Calculated properties

- TiGa$_{2}$ [P6/mmm, #191]: PBEsol average DOS within approximately ±0.2 eV of the Fermi level 0.833 states/eV per atom, mean Fermi speed 2.768 10⁵ m/s, spin polarization ratio near the Fermi energy 33.33 %, largest local magnetic moment (spin contribution) 0.310 Bohr magnetons
- NiFe [P2/m, #10], [100], [010] shear strain component = +0.75%: PBE average DOS within approximately ±0.2 eV of the Fermi level 0.815 states/eV per atom, spin polarization ratio near the Fermi energy -60.00 %, largest local magnetic moment (spin contribution) 2.651 Bohr magnetons, strain energy E$_{s}$ 0.177 meV/atom, shear stress τ 0.665 GPa; vs experiment: unstrained Fe0.5Ni0.5 (alloy, Fm-3m): ordered moment 2.6 μB (for Fe, neutron diffraction and magnetometry)
- ScPt [Pm-3m, #221], lattice fixed to that of ScRu: PBE (remark: doubtful) average DOS within approximately ±0.2 eV of the Fermi level 0.580 states/eV per atom
- In$_{2}$Sb$_{2}$Se$_{3}$Te$_{3}$ [Imm2, #44]: LDA (remark: doubtful) average DOS within approximately ±0.2 eV of the Fermi level 0.376 states/eV per atom